Computed values

formula	case	method	remark	lattice thermal conductivity at 200 K [W/(m K)]	lattice thermal conductivity at 400 K [W/(m K)]	lattice thermal conductivity at 600 K [W/(m K)]
4H-silicon carbide	P interstitial defect, 4H host, orientation-averaged, 1×10²⁰ defects per cm³ in charge state +1, scattering by free electrons and holes omitted	r2SCAN + T-matrix and Boltzmann transport	this method missed its lab check on dopants that give free carriers; the defect's scattering is probably a little low	258	117	81.8